- W substituting for Co at the coincidence interface of Si-terminated CoSi2(111) with Ru(0001), substituting on the most open Co site, one solute atom per 0.86 nm², matched at 7:13 surface cells, rotated by 5.2°, Ru strained by 2% and 2%: r2SCAN (remark: not checked against measurements; an idealized interface, with no sites tried inside the Ru) segregation energy from its most stable form, off the lattice sites beside an empty Co site, in bulk CoSi2 (negative if bound) -1.93 eV
- Ti substituting for Co at the coincidence interface of Si-terminated CoSi2(111) with N-terminated WC-type TaN(0001), substituting for Co 0.8 Å from the interface plane, one solute atom per 0.86 nm², matched at 7:12 surface cells, rotated by 10.9°, TaN strained by -2.2% and -2.2%: r2SCAN (remark: not checked against measurements; an idealized interface, with no sites tried inside the TaN; a lower structure may exist; the clean interface may be only metastable) segregation energy from its most stable form, off the lattice sites beside an empty Co site, in bulk CoSi2 (negative if bound) -1.78 eV